DFT results

According to HSE06 on r²SCAN geometries, InGaZnO4:W (R3m, 25% substitution on the Zn site, [W] = 3.1×10²¹ cm⁻³) (gallium and zinc occupying different crystal layers, neutral dopant superlattice, r2SCAN cell parameters of the undoped host, site symmetry m (Cs), SOC excluded) (remark: not checked against measurements; another form is close in energy, and other methods may prefer it; the valence band edge is ill-defined) has a mean energy of the lowest majority-spin W d level in the conduction band (above the valence band edge) of 2.57 eV, a bottom of the lowest majority-spin W d level in the conduction band (above the valence band edge) of 2.24 eV, a top of the lowest majority-spin W d level in the conduction band (above the valence band edge) of 2.74 eV, a filling of the lowest majority-spin W d level in the conduction band of 100 % and a share on W of the lowest majority-spin W d level in the conduction band of 75 %.